An isolated I solute atom in Nb4AlC3 MAX phase was studied in r²SCAN, where its C-site substitutional solution enthalpy of I equals 7.49 eV, its solution energy of I on the C site at saturation equals 8.36 eV and its misfit volume of substitutional iodine on the carbon sublattice equals 19.6 Å³.
BaAl2Te2Se2 (Cccm) was studied in r2SCAN+rVV10, where its average volume per atom equals 32.2 Å³/atom.